Formula  Symmetry  System  Method  Volume [Å³/atom]
monoclinic SrSbN  P21/m  -  r2SCAN+D3(BJ)-ATM  23.7
rhombohedral Sb2S2Se  R-3m  -  LDA  23.6
monoclinic NbSe2I2  C2/m  -  r2SCAN+D3(BJ)-ATM+SOC  30.7
orthorhombic Cs2AgAuTiS4  C222  -  r²SCAN  27.9
rhombohedral PdIn  R-3m  -  vdW-DF3-opt2  18.2
orthorhombic Ta5W  Cmmm  -  r2SCAN-L  17.8
A15 Mo3Ir  -  -  HSE06  15.1
rhombohedral Ge3Si5  R3m  uniaxial strain ε = -0.8% along [0001]  r²SCAN  20.9
monoclinic Ag2Ga2TeS3  C2  -  PBEsol  22.9
trigonal CaMgPd2Si2  P-3m1  -  r²SCAN  18.2
hexagonal LaPd2Ag3  P6/mmm  -  OFR2  19.3
hexagonal HfAgGa  P-6m2  -  SevenNet-0 (machine-learned potential)  18.3
orthorhombic Mo2RhIr  Pmmm  -  r²SCAN  14.7
trigonal In3GaN4  P3m1  -  PBEsol  14.5
cubic Zr6AuAg  Pm-3  -  MS1  21.0
Na2SnZrSe2S2  P2/m  -  LDA  22.2